First-principles data

Calculations on Ac6N5F (C2/m) with GGA-PBEsol yield a bulk modulus of 104 GPa.
Calculations on orthorhombic SrAl2ThO6 (112) (Cmcm, No. 63) with r²SCAN yield a surface energy of 1.7 J/m2.
Calculations on rhombohedral LuScSb2 (R-3m, No. 166) with r2SCAN+rVV10 yield a formation energy of -1.2 eV/atom.
With r2SCAN+rVV10, we obtain for MgGaS2Cl (R3m) a barrier to sliding of 1.33 meV/Å².
With r2SCAN+rVV10, we obtain for monoclinic NiIrGe2 (001) (P21/m, No. 11) (spin-unpolarized) a work function of 4.7 eV.
With r²SCAN, we obtain for Mo3Ge2Si4 (Fmmm) a volume of 14 Å³/atom.
Calculations on triclinic Sc7HfW11SbO48 (P1, No. 1) with r²SCAN yield a volume of 18 Å³/atom.
Calculations on triclinic Cu3Cd2Zn2Al3Te8Se2 (P1, No. 1) with r²SCAN yield a volume of 28 Å³/atom.
With r2SCAN+rVV10, we obtain for monoclinic BiNb2S4 (C2/m, No. 12) a calculated band gap of 0.0 eV.
With r²SCAN, we obtain for Pd4Cu4Al (I4/mmm) a net magnetic moment of 0.0 μB/atom.
Calculations on Ti4NiCd2 (I4/mmm) with r²SCAN yield a bulk modulus of 106 GPa.
With r2SCAN+rVV10, we obtain for monoclinic BaRhPdBi2 (013) (P21/m, No. 11) a work function of 3.7 eV.
Calculations on interstitial He in GdTi4C2O4 (Cmcm) with r²SCAN yield a binding energy of one added He atom of -2.46 eV, a volume that one added He atom takes up of 5.9 Å³ and a change of the cell's net moment with one He atom added of -0.05 μB.
With r²SCAN, we obtain for orthorhombic LuIn3O6 (I212121, No. 24) a net magnetic moment of 0.0 μB/atom.
Calculations on the (110) surface of La2NiGa2 (Cmcm) (no spin) with r²SCAN yield a work function of 2.8 eV.
Calculations on orthorhombic Li3Al3SbAsTe2Br2 (Pmm2, No. 25) with DD-RSH-CAM with spin-orbit coupling yield a calculated band gap of 2.3 eV.